| crystal | symmetry | functional | linear absorption coefficient at a wavelength of 1550 nm [per μm] |
|---|---|---|---|
| Ba3CuZnSb3 | P-6 | r2SCAN with independent particles and HSE06's gap | 0.19 |